{"formula": "polar orthorhombic HfO2", "sg": "Pca21, no. 29", "case": "Al_Hf-Al_Hf complex, charge -1, spin 1/2, about C1 symmetry, nucleus: Hf with 7 O at 2.05 to 2.33 Å, 3.48 Å from the atom with the most spin", "xc": "r2SCAN on HSE06 geometries", "remark": "this charge is never the stable one; the electron may be partly the host's own; the isotropic part lacks core polarization", "isotropic hyperfine coupling constant of ¹⁷⁷Hf [MHz]": -6.03, "¹⁷⁷Hf anisotropic hyperfine parameter b (A∥ = a + 2b) [MHz]": 0.26}